Calculated properties

formula & symmetry & system & functional & remark & result \\
\hline
BeHgS$_{2}$ & I$\bar{4}$2d & - & PBEsol & - & harmonic mean of the directional hole effective masses 0.478 mₑ; Hill shear modulus 34.14 GPa; polycrystalline Young's modulus (Hill) 89.23 GPa; C$_{11}$ 112.9 GPa; C$_{12}$ 65.30 GPa \\
Ba4As2Se & Fd-3m & - & HSE06 & doubtful & harmonic mean of the directional hole effective masses 3.278 mₑ \\
Co$_{8}$P$_{8}$Te$_{5}$Se$_{3}$ & P1 & - & PBEsol & doubtful: the gap is so narrow that the bands may be inverted & harmonic mean of the directional hole effective masses 0.483 mₑ \\
Na$_{3}$Sr$_{3}$P$_{2}$Sb & P$\bar{6}$2m & - & PBEsol & - & harmonic mean of the directional hole effective masses 0.358 mₑ \\
SrGa2O4 & Fd-3m & - & r²SCAN+D3(BJ)-ATM & - & harmonic mean of the directional hole effective masses 2.681 mₑ; ω$_{max}$(Γ) of the simulation cell 718.1 cm^-1 \\
Nb$_{2}$W$_{2}$O$_{11}$ & R$\bar{3}$m & - & LDA & doubtful & harmonic mean of the directional hole effective masses 2.487 mₑ \\
Zn$_{5}$HgS$_{6}$ & P1 & - & LDA & - & harmonic mean of the directional hole effective masses 0.524 mₑ \\
Sr$_{2}$Pb$_{4}$I$_{5}$Br$_{7}$ & Pm & - & r²SCAN+rVV10 & - & harmonic mean of the directional hole effective masses 2.863 mₑ; Hill shear modulus 6.79 GPa; polycrystalline Young's modulus (Hill) 17.65 GPa; ω$_{max}$(Γ) of the simulation cell 165.6 cm^-1; mixing energy relative to SrPb$_{2}$Br$_{6}$ and SrPb$_{2}$I$_{6}$ in the R$\bar{3}$m structure 7.762 meV atom⁻¹; Voigt-Reuss-Hill Poisson ratio ν$_{VRH}$ 0.299 \\
K$_{5}$LiSbAs & R3m & - & HSE06 & doubtful & harmonic mean of the directional hole effective masses 1.199 mₑ \\
TlInF$_{3}$ & I4/mmm & - & r²SCAN+rVV10 & - & harmonic mean of the directional hole effective masses 2.821 mₑ \\
Hg$_{2}$MgZn$_{7}$Se$_{2}$Te$_{8}$ & Cm & - & PBEsol & doubtful: the gap is so narrow that the bands may be inverted & harmonic mean of the directional hole effective masses 0.117 mₑ \\
CsPbTlBr6 & P312 & - & PBEsol & doubtful & harmonic mean of the directional hole effective masses 6.126 mₑ \\
SrFeO$_{6}$I & P312 & - & r2SCAN & not the ground state; doubtful & harmonic mean of the directional hole effective masses 4.085 mₑ \\
Cu$_{2}$ZnSiSSe$_{3}$ & Cm & - & LDA & - & harmonic mean of the directional hole effective masses 0.258 mₑ \\
I6KRb2Tl3 & C2/m & - & r2SCAN & doubtful & harmonic mean of the directional hole effective masses 1.289 mₑ \\
Hf2ZrS4Se2 & Cm & sheet, 2 layers & r²SCAN+rVV10 & - & harmonic mean of the directional hole effective masses 0.239 mₑ \\
MgZn$_{4}$CdHg$_{4}$Se$_{4}$Te$_{6}$ & P1 & - & LDA & - & harmonic mean of the directional hole effective masses 0.117 mₑ; mixing energy relative to Zn$_{2}$CdHg$_{2}$Se$_{2}$Te$_{3}$ and MgZn$_{2}$Hg$_{2}$Se$_{2}$Te$_{3}$ in the P1 structure -3.334 meV atom⁻¹ \\
Pt$_{2}$SSe$_{2}$Te & P2$_{1}$ & 2D sheet, 2 layers & r²SCAN+rVV10 & - & harmonic mean of the directional hole effective masses 0.883 mₑ \\
Bi$_{2}$STeI$_{2}$ & Pm & 2D sheet, 3 layers & r²SCAN+D3(BJ) & - & harmonic mean of the directional hole effective masses 0.814 mₑ \\
CsLaTe$_{2}$ & R3m & - & r²SCAN+SOC & - & harmonic mean of the directional hole effective masses 0.587 mₑ \\
SrPb$_{3}$Ge$_{2}$Se$_{8}$ & C2 & - & r2SCAN & doubtful & harmonic mean of the directional hole effective masses 1.350 mₑ \\
In$_{2}$Al$_{2}$PSb$_{3}$ & Cm & - & r²SCAN+D3(BJ)-ATM+SOC & - & harmonic mean of the directional hole effective masses 0.135 mₑ \\
CdZn$_{3}$STe$_{3}$ & Amm2 & - & r2SCAN & - & harmonic mean of the directional hole effective masses 0.258 mₑ \\
MgGaAlSeS2Te & P1 & - & PBEsol & doubtful & harmonic mean of the directional hole effective masses 0.957 mₑ \\